Computed values

InGaZnO4 (space group #10), (N_O + Li_Zn) complex, Ga and Zn ordered in rows, charge +1, spin 1/2, on the O site with 2 Ga and 2 Zn at a mean 2.03 Å, about C1 symmetry, nucleus: Ga with 4 O at 1.87 to 2.06 Å and 1 N at 2.10 Å, 2.1 Å from the atom with the most spin by PBEsol on HSE06 geometries (remark: this charge is never the stable one) -> ⁶⁹Ga nuclear quadrupole coupling eQV_zz/h 18.0 MHz, net spin within the atom's Voronoi cell 0.013 electrons
SiBrCl3* → SiBrCl2* + Cl* step on a TiSi(210) slab by non-spin-polarized r²SCAN+rVV10//rev-vdW-DF2 in VASP (remark: the same calculation in rev-vdW-DF2 missed its lab check; these minima needn't be the lowest) -> forward activation energy from the local minimum immediately preceding the transition state 0.407 eV, reverse barrier from the local minimum just after the transition state 1.381 eV
non-crystalline In-Ga oxide of metal composition In:Ga = 1:2, O atom (bonded to 1 In and 2 Ga; 3.25 Å from the defect) at interstitial H (charge -1; as a hydroxyl; nearest metals In at 2.6 Å, In at 2.7 Å, Ga at 2.9 Å, Ga at 3.0 Å and Ga at 3.2 Å) by r²SCAN (remark: not checked against measurements; a learned potential made the glass; metals trap two of the electrons, and in HSE06 such forms are almost never as stable as charge +1; includes a lasting rearrangement of the glass; without the cell's charged background, about 0.2 eV higher per unit of positive charge; with the core hole its sign may differ) -> initial-state contribution to the O 1s binding energy shift from the average over O atoms in the defect-free film -0.13 eV, defect-induced initial-state shift in the O 1s binding energy of the same atom 0.53 eV
second intermediate in the aqueous cleavage of the Si-Si bond of SiH3-SiH3 (a cluster model of silicon) by water (helped by ethylenediamine), 3 further explicit waters, etchant at 1 mol/L, associative path; at this point: with the bond broken and a new group on the center by B3LYP-D4/C-PCM -> internuclear distance of the scissile Si–Si bond to the leaving group 7.816 Å, Si–O distance to the incoming group 1.646 Å, angle between the newly formed bond and the leaving-group bond 3 deg